First-principles data

formula  space group  method  ΔHf [eV/atom]  expt.
NaCeSe2  R-3m  r²SCAN+rVV10  -1.95  -
calcium manganese fluoride Ca2MnF6  #164  HSE06  -3.67  -
scandium rhodium silicide Sc3Rh2Si3  #63  r2SCAN  -1.08  -
Ta2BC  #63  r2SCAN  -0.74  -
In3AsTe3  #8  r²SCAN+rVV10  -0.39  -
cesium mercury iodide Cs2Hg3I8  #8  r2SCAN  -0.83  -
stannite Ag2CdGeSe4  #121  HSE06  -0.41  -
CaH4P2O8  #2  r2SCAN  -2.08  formation enthalpy = -744.4 kcal/mol (298 K, precipitated)
Ca2ZnGe3  Fddd  r2SCAN  -0.54  -
zirconium germanide Zr2Ge  #140  r2SCAN  -0.81  -
Ti3Tc2Sn  P4/mmm  r2SCAN  -0.52  -
KNaMg2Si4O10F2  C2/m  r2SCAN  -3.08  -
MgPt3Ga2  P63/mmc  r2SCAN  -0.78  -
Fe3CoGa intermetallic  #8  r2SCAN  -0.12  -
bismuth indium sulfide Bi3InS6  #11  rev-vdW-DF2  -0.45  -
strontium manganese titanium oxide Sr3MnTiO7  #63  r2SCAN  -3.07  -
MnNi3Ga intermetallic  #71  r2SCAN  -0.32  -
MgTi2O4 spinel  #227  PBEsol  -2.90  -
Rh2MnPb  Fm-3m  r2SCAN  -0.28  -
manganese vanadium oxide Mn2V3O8  #173  r²SCAN+U  -2.34  -
titanium tungsten molybdenum boride Ti3WMo2B4  #38  r2SCAN  -0.72  -
K4Pb3O8  R-3m  r2SCAN  -1.26  -
BaSr2(AsO4)2  #166  r2SCAN  -2.51  -
titanium tantalum indium nitride Ti3TaIn2N2  #156  r2SCAN  -1.06  -
Ca2PtSi2  Immm  r2SCAN  -0.84  -
nickel antimonide Ni3Sb  #59  r2SCAN  -0.10  formation enthalpy = -75.3 kJ/mol (δ)
manganese cobalt silicide Mn3CoSi  #198  r2SCAN  -0.28  -
FeTiSbO6  #102  r²SCAN+U  -2.22  -
Au7CdAl2  I4/mmm  r2SCAN  -0.25  -
calcium yttrium oxide CaY2O  #166  r2SCAN  -1.43  -
Ag2B2TeSe3  #5  HSE06  -0.08  -
yttrium scandium oxide Y3ScO6  #206  r2SCAN  -3.84  -